r2SCAN gives Ba-site Na (Na<sub>Ba</sub>) (site 2 of 2) in Ba<sub>2</sub>HfSe<sub>4</sub> [P2<sub>1</sub>/m, monoclinic] (6.25% Na substitution) a lattice parameter a of 7.488 Å, a lattice parameter b of 7.241 Å, a length of lattice vector c of 9.173 Å, an average distance from the dopant site to its 6 nearest neighbors of 3.340 Å and a change in cell volume per atom of -0.536 %.
r2SCAN gives Pt-site Rh (Rh<sub>Pt</sub>) in orthorhombic PtSi [Pnma, orthorhombic] (12.5% Rh substitution) a lattice parameter a of 5.563 Å, a lattice parameter b of 3.578 Å, a length of lattice vector c of 5.980 Å, an average distance from the dopant site to its 10 nearest neighbors of 2.640 Å and a change in cell volume per atom of -1.327 %.